{"compound": "calcite-type FeBO3", "space_group": "R-3c, #167", "system": "element: Li", "method": "the filling of voids (a learned potential's choice of filling)", "incorporated Li content x (atoms/f.u.)": 1}